Computed values

* clean (110) surface of RuAl, O atom (in Cl3MoO; bonded to Mo, and to Al of the surface) of reacted MoOCl4 (split into Cl3MoO (on Al and Ru) and Cl (on Al and Ru)), coverage 1.00 per nm²: r²SCAN on r²SCAN+rVV10 geometries (remark: other products may be lower) Bader atomic charge q(O) in the electronic ground state -1.12 e, net Bader charge of the core-ionized oxygen atom, core-hole charge included -0.77 e, adsorbate's uptake of Bader electrons in response to core ionisation (overstates the charge transfer) 0.82
* the gas-phase dissociative ionization e⁻ + BHI → BI⁺ + H + 2 e⁻: CCSD(T)//ωB97X-D3(BJ) (remark: not checked against measurements) thermochemical threshold Eth(0 K) 12.06 eV
* an O vacancy near the interface of amorphous Al2O3 on amorphous InGa3Zn2O8, 6.7 Å into the amorphous InGa3Zn2O8 from interface 2, total charge +1, reaction: H in the O vacancy → the vacancy + H on a nearby anion: r²SCAN + harmonic transition-state theory (remark: one path at one site in one model; an end point may not be fully relaxed; more than one step, with one saddle converged; the path dips below its end; the products have a lower arrangement; only H's modes are counted; no tunnelling; not checked against measurements) reverse H/D kinetic isotope effect at 125 °C 4.3, reverse H/D kinetic isotope effect at 400 °C 2.4
* amorphous InGaZnO_x (In/Ga/Zn molar ratio 2/1/1), O atom (bonded to 2 In, 1 Ga and 1 Zn at 1.89 to 2.49 Å), defect-free, quenched sample 7: DFT (r2SCAN) (remark: such values missed their lab check; a learned potential made the glass) electric quadrupole coupling constant C_Q of the O-17 nucleus 5.00 MHz, ηQ 0.34
* gas-phase reaction CH3N(CH3)CH2C(CH3)O → CH3N(CH2)CH3 + CH3CO: ωB97M-V//PBE0-D3(BJ) (remark: not checked against measurements) reaction enthalpy at 298 K 308.6 kJ/mol
* hydroxylated (-111) surface of monoclinic ZrO2, with 4.5 bridging OH groups per nm², reaction O-H* + Ru(PhEt)(Et-chd) → O-Ru(Et-chd)(PhEt·H)* (Ru(PhEt)(Et-chd) = (1-ethyl-1,4-cyclohexadiene)(ethylbenzene)ruthenium), 1.33 nm² cell: rev-vdW-DF2//r²SCAN+rVV10 (remark: r2SCAN+rVV10 missed its lab check on barriers; a higher saddle may lie on the way; a lower path may exist) ΔE‡ (from the adsorbed state) 2.16 eV, ETS relative to the separated reactants 1.28 eV
* the gas-phase dissociation NbO → Nb + O: ωB97M-V//ωB97X-D3(BJ) (remark: not checked against measurements; unsure, as CCSD(T) disagrees) BDE(0 K) 7.38 eV
* interstitial O in a stack of monoclinic HfO2(010) between TiN(001) electrodes, 2.1 Å from the electrode's outer plane at interface 2, 9.4×10¹³ per cm²: DFT-PBEsol (remark: one site in one model; the defect moves or rebonds away from this site; includes another atom's leaving its site) Bader electrons gained by the electrode from the defect -0.05, Bader charge of the O atom -1.31 e
* 4H-SiC (P63mc) doped with 3.8×10²⁰ cm⁻³ Ge (0.781% of the C sublattice), periodic array of neutral dopants, site beside 4 Si (quasi-cubic), at the undoped r2SCAN lattice, a competing form, moved to the site beside 4 Si (hexagonal), site symmetry 3m: DFT (r2SCAN) (remark: not checked against measurements) total-energy difference from the preferred dopant configuration with site point group 3m 0.02 eV, average first-shell distance around germanium 2.162 angstrom, shortest bond length around Ge 2.157 angstrom, length of the longest bond between germanium and its nearest neighbours 2.177 angstrom, off-centre displacement of germanium 0.00 angstrom
* gas-phase dissociative ionization e⁻ + AlMe2(tBu) → AlMe(tBu) + CH3⁺ + 2 e⁻: CCSD(T)//ωB97X-D3(BJ) (remark: not checked against measurements) thermochemical threshold Eth(0 K) 13.31 eV
* amorphous InGaZnO4 of low density (5.24 g/cm³), O atom (of a hydroxyl; neighbours In at 2.20 Å (which has 6 O), In at 2.22 Å (6 O), In at 2.22 Å (6 O); H at 0.982 Å; 0.98 Å from the defect) at interstitial H (charge +1; as a hydroxyl; nearest metals Zn at 2.4 Å, Zn at 2.4 Å, In at 2.7 Å, In at 2.7 Å and In at 2.7 Å): HSE06 on r²SCAN geometries (remark: such values missed their lab check; a learned potential made the glass) electric quadrupole coupling constant C_Q of the O-17 nucleus -5.72 MHz, ηQ 0.43
* β-Si3N4 in P6_3/m, #176, Ge_Si-Va_N complex, on the N site with 3 Si neighbours at a mean 1.73 Å, net spin 1 μB at charge 0 and 0 μB at charge -1, in a metastable form at charge -1: DFT (r2SCAN) (remark: such energies were too low in their lab check) vertical transition energy for radiative electron capture, initial charge state 0 1.50 eV, vertical photoionisation energy for electron release from charge state -1 3.58 eV, vertical optical emission energy, defect to valence band, charge -1 before capture 1.40 eV, Franck-Condon photoionization energy for hole release from charge 0 3.48 eV
* otherwise clean Si(001)-(2×1) surface, reaction SiH2Cl* → SiH2* + Cl* (decomposition of an adsorbed fragment; the group's Cl moves to a surface Si atom that is two bonds from its site, and its Si atom bonds to a surface Si atom that is bonded to its site) at neighbouring atoms of two dimers in one row (Si-SiH2Cl and Si-Cl), 2.36 nm² cell: HSE06-D3(BJ)//r²SCAN+rVV10 (remark: not checked against measurements) reaction energy to the product, at the best site found -0.93 eV
* clean (0001)-oriented α-Al2O3 surface, surface Al atom (bonded to 3 O, and to O of the adsorbate; 0.3 Å above the adsorbate-free surface's top heavy atom) beside intact adsorbed EtOH, coverage 0.73 per nm²: r²SCAN on r²SCAN+rVV10 geometries Bader atomic charge q(Al) in the electronic ground state 2.48 e, net Bader charge of the core-ionized aluminum atom, core-hole charge included 2.97 e
* amorphous In-Ga-Zn oxide (In:Ga:Zn = 1:3:6), Zn atom (bonded to 4 O; 3.05 Å from the defect) at interstitial H (charge -1; as a hydroxyl; nearest metals Zn at 2.5 Å, Zn at 2.5 Å, Zn at 2.6 Å, Zn at 2.8 Å and Zn at 3.0 Å): DFT (r2SCAN) (remark: not checked against measurements; a learned potential made the glass; it may ionize in a larger cell; metals trap two of the electrons, and in HSE06 such forms are almost never as stable as charge +1; without the cell's charged background, about 0.2 eV higher per unit of positive charge; with the core hole its sign may differ) initial-state Zn 1s core-level binding energy shift relative to the Zn average in the defect-free film -0.13 eV, Zn 1s BE shift (initial state only, same atom, defective minus pristine) -0.26 eV
* Zn at the (10-11)[1-210] symmetric tilt grain boundary of hcp Ru, substituting on the most open Ru site, one solute atom per 0.66 nm²: DFT (r2SCAN) (remark: this method missed its lab check) E_seg relative to a substitutional site in bulk Ru (negative if bound) -0.11 eV
* Nb in Im-3m, free-standing 2.99 nm thick (100) film, 18 atomic layers: PBEsol on rescaled r²SCAN geometries DOS at EF 1.29 states/(eV atom)
* Si0.5Ge0.5(100)-(2×1), with one H on each dimer atom, etch step (*Ge)2(*SiH)GeH + O(g) → (*Ge)2(*SiH)Ge• + OH(g) (O• taking H), 1.22 nm² cell: r²SCAN+rVV10 (remark: one random arrangement of the alloy; other bonds change too) change in zero-point energy from isolated reactants to isolated products 0.03 eV
* surface decomposition of SiBrCH3* to SiCH3* + Br* on the Si termination of TaSi2(10-12): harmonic transition-state theory on optB88-vdW//rev-vdW-DF2 (remark: the same calculation in rev-vdW-DF2 missed its lab check on barriers) log10 of the rate constant of the forward reaction in s⁻¹ at 200 °C 10.7, log10 of the rate constant of the forward reaction in s⁻¹ at 300 °C 11.0, log10 of the rate constant of the forward reaction in s⁻¹ at 400 °C 11.3, log10(k_rev/s⁻¹) at 300 °C, per site at unit coverages 5.2
* rock salt MgO, Se_O: r²SCAN with HSE06 band edges (remark: the host's gap may be too narrow) (2+/+) level relative to the valence band maximum 0.65 eV, (2+/+) level's depth below the conduction band minimum 5.89 eV, (+/0) level relative to the valence band maximum 1.30 eV, (+/0) level's depth below the conduction band minimum 5.24 eV
* trigonal Te, Ru_i: r²SCAN+rVV10 minimum Ru–Te interatomic distance in charge state +2 2.54 angstrom, minimum Ru–Te interatomic distance in charge state +1 2.53 angstrom, minimum Ru–Te interatomic distance in charge state -1 2.50 angstrom
* P42/mnm SnO2 with [W_Sn] = 1.1×10²¹ cm⁻³ (4.17% of Sn sites), periodic array of neutral dopants, at the undoped r2SCAN lattice, no spin-orbit coupling: TASK on r²SCAN geometries (remark: not checked against measurements; dopant states pin the Fermi level, so the carrier count is an estimate) mean energy of the second-lowest majority-spin W d level in the conduction band (above the valence band edge) 4.06 eV, bottom of the second-lowest majority-spin W d level in the conduction band (above the valence band edge) 4.04 eV, top of the second-lowest majority-spin W d level in the conduction band (above the valence band edge) 4.08 eV, filling of the second-lowest majority-spin W d level in the conduction band 0.0 %, share on W of the second-lowest majority-spin W d level in the conduction band 71 %
* isolated Mo adatom on Co(0001) with 25% Mn in the top layer: r²SCAN+rVV10 (remark: this method missed its lab check on metal adatoms; the added element's arrangement is assumed) adatom adsorption energy E_ads (gas-phase atom as zero, negative if bound) -3.906 eV
* polar orthorhombic (Pca21) HfO2 with Gd on 6.25% of the cation sites, Ce on 3.12% of the cation sites and compensating vacancies on 1.56% of the O sites, stress-free, one quasi-random Hf29Gd2CeO63 cell, lowest unconstrained path found for polarization reversal in 32 formula units: HSE06 on r²SCAN+rVV10 geometries (remark: not checked against measurements) energy barrier for polarization reversal 48.2 meV per formula unit